DFT results

Q: What does rev-vdW-DF2 on r2SCAN+rVV10 geometries give for one H2 molecule in Si36N22C28H54 model of a-SiCN:H at 39 at% H (most favorable site in one cell, center to nearest glass atom 2.32 Å before insertion, shortest contact after insertion 2.29 Å for H–H) (remark: not checked against measurements; the glass is a bond-switching model)?
A: The solution energy (relative to the free gas, negative if bound) is -0.11 eV.

Task: estimate the RPBE on r2SCAN geometries result for Ag_Co in cobalt disilicide (CoSi2) in Fm-3m (chemical potentials bounded by the elemental phases or spontaneous vacancy formation, competing compounds not considered) (remark: not checked against measurements).
Answer: defect formation energy of dissolved Ag, Co-rich chemical potentials, bulk Ag reference 2.85 eV and defect formation energy of dissolved Ag, Si-rich chemical potentials, bulk Ag reference 1.61 eV